First-principles data

Task: estimate the SevenNet-l3i5 (machine-learned potential) result for HfFeCd4 [F-43m] (remark: not the ground state).
Answer: ΔE_f 0.43 eV/atom